First-principles data

[DFT-PBEsol] PdSn [P63/mmc], (11-20) slab, 4.1 Å thick layer: surface formation energy = 1.07 J/m^2
[hybrid DFT (HSE06)] ordered In0.875Ga0.125P [Fmm2], P_In[0] (site 1 of 3), 32 atoms per supercell, pure elements as reference: defect formation enthalpy ΔHf = 2.89 eV
[DFT (LDA)] Y6Cu6Te2Se [P-62m] (remark: doubtful: it includes the strain energy of another functional's geometry): formation energy = -0.72 eV/atom
[hybrid DFT (HSE06)] Se5Sn5Te [P-1], As_Se (site 1 of 3), substitution level 1/15 (remark: doubtful: the cells may differ in a second way, such as a distortion that only some of them made, so their differences needn't come from the stated change): near-Fermi-level density of states (DOS, window half-width ≈ 0.4 eV) = 0.191 states/eV per atom
[DFT-PBEsol] CsTiTeSe [Cc]: formation energy = -1.02 eV/atom
[MACE-MPA-0 (machine-learned potential)] BaBi2Mg [P4/nmm]: cell volume per atom = 35.4 Å3/atom
[hybrid DFT (HSE06)] AgBS2 [C2/c], (001) slab, 11.6 Å thick layer: surface formation energy = 0.25 J/m^2
[PET-OMat-S (machine-learned potential)] In2La3Zn [P4/mmm]: cell volume per atom = 29.5 Å3/atom
[HISS+SOC] OTeZr [P4/nmm]: calculated band gap = 1.32 eV
[DFT (LDA)] Ga4Al2PAs5 [R3], neutral Al vacancy (site 2 of 2), 48-atom cell, from the pure elements (remark: doubtful: it includes the strain energy of another functional's geometry): defect formation enthalpy ΔHf = 3.95 eV
[PBEsol+SOC] Br6Tl2Zr [R-3], Nb_Zr, substitution level 1/4: net magnetic moment of the simulation cell (spin only) = 0.994 μ_B, largest atomic spin magnetic moment = 0.712 μ_B, magnitude of the largest atomic orbital magnetic moment = 0.164 μ_B
[r²SCAN+rVV10] Ca2Ir2InSn3 [Cm], neutral Sn interstitial, 32-atom cell: near-Fermi-level density of states (DOS, window half-width ≈ 0.4 eV) = 0.331 states/eV per atom